When Ni3AuC in Pm-3m is calculated with r²SCAN+rVV10, the E_form is 0.09 eV atom⁻¹.
We ran GGA-PBEsol on PbCo2F6 in P-31m and found that its E_form is -1.87 eV atom⁻¹.
When Ga3Al2SbN3As3 in P31m is calculated with LAK (remark: doubtful: it includes the strain energy of another functional's geometry), the E_form is -0.04 eV atom⁻¹.
When Cr2CdC in R3m is calculated with r²SCAN+rVV10, the E_form is 0.11 eV atom⁻¹.